Task: estimate the HSE06 result for the Mn<sub>Ga</sub>–V<sub>N</sub> complex in wurtzite gallium nitride [P6<sub>3</sub>mc] (charge -1, spin 2, about C1 symmetry, nucleus: Mn with 3 N at 2.10 to 2.14 Å, part of the defect and with the most spin) (remark: transition-metal guests' couplings missed their lab check; may be spin-contaminated; the orbital term is left out, and may be large).
Answer: ⁵⁵Mn isotropic hyperfine coupling constant -116 MHz and ⁵⁵Mn dipolar HFC constant (A∥ − A<sub>iso</sub>)/2 9.99 MHz

Task: estimate the self-consistent HSE06 on r2SCAN+rVV10 geometries result for a shorted capacitor of wurtzite GaN (0001) between W-ended WN(0001) electrodes (8 cation planes thick, NiAs-type WN strained to fit the film, single domain) (remark: the same calculation in HSE06 missed its lab check; an interface reacted; carriers spilled into the film in r2SCAN+rVV10, so barriers and fields reflect a pinned band edge, not the interface; in GaN, electron barriers came out too high and hole barriers too low; a hybrid is unreliable in the metal).
Answer: electron Schottky barrier height with polarization pointing away from the interface -0.06 eV, electron Schottky barrier height with polarization pointing toward the interface 0.74 eV, hole barrier Φ<sub>h</sub> at the interface with negative bound polarization charge 3.30 eV and depth of the valence-band maximum below the electrode Fermi level (P toward the interface) 2.50 eV

Task: estimate the r2SCAN result for an O atom (bonded to 3 In and 1 Zn; 3.95 Å from the defect) at interstitial H (charge +1; as a hydroxyl; nearest metals Zn at 2.5 Å, Zn at 2.5 Å, Zn at 2.7 Å, Zn at 2.7 Å and In at 2.8 Å) in amorphous ternary oxide containing indium and zinc in a mole ratio of 1 to 2 (remark: not checked against measurements; a learned potential made the glass; without the cell's charged background, about 0.2 eV higher per unit of positive charge; with the core hole its sign may differ).
Answer: O 1s BE shift (initial state only) vs. mean O BE of the defect-free film 0.45 eV and initial-state oxygen 1s core-electron binding energy minus that of the same atom without the defect 0.06 eV

Task: estimate the ωB97M-V/SMD//B3LYP-D4 result for the aqueous reaction Si(OH)2(CH3)2 + H2O → CH4 + Si(OH)3(CH3) (undissociated molecules at 1 mol/L in pure water, no explicit solvent) (remark: checked against only a few measurements).
Answer: free-energy change ΔG from reactants to products at 25 °C -105.1 kJ/mol and Δ<sub>r</sub>E (electronic) -95.3 kJ/mol

Q: What does LDA on r2SCAN+rVV10 geometries give for a shorted capacitor of polar (Pca21) Hf0.5Zr0.5O2 (001) between RuAl(110) electrodes (8 cation planes thick, ordered alloy, CsCl-type RuAl strained to fit the film, abrupt single-domain model, polarization counted from cubic fluorite, with 1/2 O added for each outermost cation at its top interface, polarized away from the top interface) (remark: the same calculation in HSE06 missed its lab check)?
A: The electron Schottky barrier height with polarization pointing away from the interface is 1.34 eV, the electron Schottky barrier height with polarization pointing toward the interface is 1.39 eV, the hole barrier Φ<sub>h</sub> at the interface with negative bound polarization charge is 2.65 eV and the depth of the valence-band maximum below the electrode Fermi level (P toward the interface) is 2.61 eV.

Task: estimate the harmonic transition-state theory on RPBE//rev-vdW-DF2 result for the elementary step H<sub>2</sub>O* → OH* + H* on Cl-covered Ru(0001) with 6.9 preadsorbed Cl atoms per nm² (1.02 nm² surface supercell).
Answer: log10(k<sub>1</sub>/s⁻¹), forward step, T = 200 °C -0.1, log10(k<sub>1</sub>/s⁻¹), forward step, T = 300 °C 2.3, log10(k<sub>1</sub>/s⁻¹), forward step, T = 400 °C 4.0, log10(k<sub>rev</sub>/s⁻¹) at 300 °C, per site at unit coverages 8.5 and log10 γ (reaction probability per gas-phase collision with the surface, no blocking by the layer, 300 °C) -13.4

Q: What does rev-vdW-DF2 give for CH<sub>3</sub>CH<sub>2</sub>CH<sub>3</sub>* → CH<sub>3</sub>CH<sub>2</sub>CH<sub>2</sub>* + H* on θ-CuAl<sub>2</sub>(101) (Al/Cu-terminated) (remark: not checked against measurements)?
A: The surface reaction energy ΔE, each adsorbate in its own cell is 0.19 eV.

Q: What does r2SCAN+rVV10 with HSE06 band edges give for the point defect Cd<sub>Ge</sub> in cristobalite-like germanium diselenide [I-42d] (growth conditions chosen to minimise the dopant's formation energy, chemical potentials of -1.48 eV (Cd) and -0.9 eV (Ge) referenced to the elements) (remark: not checked against measurements)?
A: The energy of formation for net charge 0 with the electron chemical potential at the VBM is 1.66 eV, the energy of formation for net charge -1 with the electron chemical potential at the VBM is 2.60 eV, the energy of formation for net charge -2 with the electron chemical potential at the VBM is 3.62 eV and the formation energy (E<sub>F</sub> = E<sub>g</sub>/2) is 1.25 eV.

Task: estimate the HSE06+D3(BJ) result for interstitial hydrogen close to the interface of a-Al<sub>2</sub>O<sub>3</sub> on 1L MoS<sub>2</sub> (0.1 Å into monolayer MoS<sub>2</sub> from interface 2, bonded to 1 O in charge state +1 and to 1 Al in charge state -1) (remark: one site in one model; one charge is only metastable; includes a wider rearrangement of the stack; not converged with the cell's size; its depth differs with its charge; this method missed its lab check).
Answer: (+1/0) charge transition level above the VBM of monolayer MoS<sub>2</sub> 4.29 eV, ε(+1/0) below the CBM of monolayer MoS<sub>2</sub> -2.17 eV, ε(+1/0) − E<sub>VBM</sub>, a-Al<sub>2</sub>O<sub>3</sub> 5.42 eV and energy from the +1/0 transition level up to the amorphous Al<sub>2</sub>O<sub>3</sub> CBM 0.02 eV

Q: What does optB88-vdW//rev-vdW-DF2 give for the reaction Si3H8* → SiH3SiH2SiH2* + H* on Si-terminated MnP-type RhSi(011) (axes b < a < c) precovered with 4.4 CH2CHCH2 per nm² (1.58 nm² surface supercell) (remark: not checked against measurements; a bond is so stretched that an adsorbate may be little more than its pieces; the layer rearranges into a higher form than its reference, and a lower one may exist)?
A: The surface reaction energy ΔE, each adsorbate in its own cell is -0.77 eV.

Task: estimate the DD-PBE0 on HSE06 geometries result for the Hf<sub>Zr</sub>–Mg<sub>Zr</sub> complex in monoclinic zirconia [P2<sub>1</sub>/c] (charge -1, spin 1/2, about C1 symmetry, nucleus: Zr with 7 O at 2.03 to 2.25 Å, 2.2 Å from the atom with the most spin) (remark: this charge is never the stable one; the isotropic part lacks core polarization).
Answer: ⁹¹Zr dipolar hyperfine term T (A∥ = a<sub>iso</sub> + 2T) 0.63 MHz

Q: What does r2SCAN give for a Si dangling bond (backed by three C) with added S near the interface of nitrided SiO2 on the polar faces of 4H-SiC (0.7 Å into 4H-SiC from interface 1, Si face (0001) of 4H-SiC against nitrided SiO<sub>2</sub>) (remark: one site in one model; a lower structure may be missing; its depth differs with its charge; the same calculation in HSE06 missed its lab check)?
A: The 0/-1 CTL referenced to the 4H-SiC VBM is 1.20 eV.

Q: What does r2SCAN give for the point defect He<sub>i</sub> in tungsten carbide [P-6m2] (in a 1 bar helium atmosphere, barring compound formation) (remark: not checked against measurements)?
A: The log₁₀ solubility of He (He/host atomic ratio) at 100 °C is -79.7, the log₁₀ solubility of He (He/host atomic ratio) at 400 °C is -47.1 and the log₁₀ solubility of He (He/host atomic ratio) at 800 °C is -32.1.

Q: What does r2SCAN+rVV10 give for the etch step (*Ge)(*Si)GeH2 → the surface without it + GeH2(g) (GeH2 leaving; once the site has reacted with 1 H2) on H-terminated Si<sub>0.5</sub>Ge<sub>0.5</sub>(100)-(2×1) with one H per dimer atom (at the Ge that starts bonded to H at 1.53, H at 1.54, Si at 2.39 and Ge at 2.43 Å, whose 2.39 Å bond breaks, whose 2.43 Å bond breaks, 1.22 nm² cell) (remark: this method missed its lab check on desorption; one random arrangement of the alloy)?
A: The reaction energy to separated products is 4.16 eV.

Task: estimate the DD-PBE0 on HSE06 geometries result for the point defect Mn<sub>B</sub> in cubic boron nitride (charge 0, spin 2, about D2d symmetry, nucleus: B with 4 N at 1.56 Å, 3.62 Å from the atom with the most spin, mean of 6 alike) (remark: the ground state is unsure).
Answer: ¹¹B isotropic HFCC 0.02 MHz, ¹¹B anisotropic hyperfine constant b (A∥ = a + 2b) 0.55 MHz, nuclear quadrupole coupling constant of ¹¹B -0.04 MHz and atomic spin population (Voronoi partitioning) 0.000 electrons

Task: estimate the RPBE//r2SCAN+rVV10 result for the removal of one surface atom as TaCl3(g) on initially clean Ta(110) after adsorption of 3.3 Cl atoms per nm² (surface unit cell of 0.92 nm²) (remark: not checked against measurements; an upper bound).
Answer: ΔE<sub>rem</sub> (minimum over sites found, any ligands supplied by the surface) 7.37 eV

Q: What does TASK give for Si on Ga's site with added H near the interface of Si3N4 on the polar faces of GaN (in the GaN, 5.9 Å away from interface 1 with Si<sub>3</sub>N<sub>4</sub>, gallium face (0001)) (remark: one site in one model; the passivant doesn't stay bonded at the defect; the same calculation in HSE06 missed its lab check)?
A: The energy of the +2/0 transition level relative to the valence-band edge of GaN is 1.98 eV.

Q: What does r2SCAN on r2SCAN+rVV10 geometries give for a C atom (in CO; bonded to O, and to W of the surface) of the adsorbed product of the step W(CO)5* → W(CO)4* + CO* (earlier: W(CO)6 dissociates at its bond to CO) on uncovered (110) face of tungsten (coverage 0.88 × 10¹⁴ cm⁻²) (remark: the product may have lower forms)?
A: The Bader effective charge of carbon in the ground state is 0.71 e, the atoms-in-molecules (AIM) charge on C with the core vacancy present and its charge counted is 0.05 e and the Bader electrons gained by the adsorbate upon core-hole creation (overestimates the charge transfer) is 1.10.

Q: What does HSE06 on r2SCAN geometries give for an O atom (bonded to 2 In and 2 Zn; 3.11 Å from the defect) at an O vacancy holding one H (charge -1; as H on metal; the missing O was bonded to 2 In and 2 Zn; nearest metals Zn at 1.9 Å, In at 2.1 Å, Zn at 2.7 Å, In at 3.0 Å and Ga at 3.2 Å) in a-In–Ga–Zn–O with cation ratio In:Ga:Zn = 1:1:2 (remark: such values missed their lab check; a learned potential made the glass; metals trap two of the electrons, and in HSE06 such forms are almost never as stable as charge +1)?
A: The ¹⁷O quadrupole coupling C_Q (eQV_zz/h) is 1.61 MHz.

Task: estimate the r2SCAN molecular dynamics result for the recoil ejection of Ga from the surface of GaAs(100)-(2×2), ending in As-S pairs (Ga launched straight out along the surface normal, E<sub>recoil</sub> = 9.38 eV, 3×Ga-As + 1×Ga-S bonds, 1.50 Å under the highest atom, A = 1.28 nm², T = 0 K, one run).
Answer: local magnetic moment in the atomic spheres of the Ga at 224.17 fs 0.16 μB

Task: estimate the rev-vdW-DF2 on r2SCAN+rVV10 geometries result for the reaction Si-O + HCl → Si-Cl + H-O of one molecule with one Si-O bond in low-density non-crystalline SiO<sub>2</sub> (lowest among the bonds of this kind examined) (remark: barely checked against measurements; the glass is a bond-switching model; probably about 0.2 eV too low, to judge by coupled cluster on molecules; the attacked bond doesn't fully break).
Answer: transition-state energy relative to the gas-phase molecule and pristine glass 0.55 eV

Task: estimate the r2SCAN result for a Ga atom (with a share of the trapped electrons; neighbours O at 1.87, 1.91 and 1.91 Å; nearest metal Ga at 2.49 Å; 1.65 Å from the defect) at an O vacancy holding one H (charge -1; as H on metal; the missing O was bonded to 3 Ga; nearest metals Ga at 1.4 Å, Ga at 1.7 Å, Ga at 2.1 Å, Ga at 3.1 Å and Ga at 3.5 Å) in Ga<sub>2</sub>O<sub>3</sub> (amorphous) (remark: such values missed their lab check; a learned potential made the glass; metals trap two of the electrons).
Answer: ⁷¹Ga QCC (C_Q) -11.5 MHz and asymmetry η<sub>Q</sub> of the quadrupole coupling tensor 0.26

Task: estimate the HSE06 + one-dimensional multiphonon theory result for the point defect H<sub>i</sub> in zinc-blende gallium phosphide (overall spin moment 0 μB when the defect charge is +1, 1 μB when it is 0, metastable arrangement when it is +1) (remark: one charge is never the lowest (negative U); other routes probably dominate; such values missed their lab check badly, and real capture can be far faster).
Answer: hole capture cross section by direct multiphonon emission at 300 K for the defect in charge state 0 1.7e-22 cm², hole capture cross section by direct multiphonon emission at 450 K for the defect in charge state 0 7.3e-21 cm², hole capture coefficient C<sub>p</sub> at 300 K by direct multiphonon capture, initial charge state 0 2.5e-15 cm³/s and thermal activation energy of σ<sub>p</sub> near 300 K, hole capture by the defect in charge state 0 0.24 eV

Task: estimate the r2SCAN+rVV10 result for the etch step *RuCl + *Cl → RuCl2(g) (the Ru is an adatom, and takes Cl from the terrace) on RuAl(110) with 4.0 Cl per nm² on its terrace (1.00 nm² cell) (remark: its electronic state is in doubt; r2SCAN+rVV10's magnetism here may be an artefact; the open-shell product is less sure).
Answer: ZPE correction to ΔE<sub>r</sub> to the separated products -0.05 eV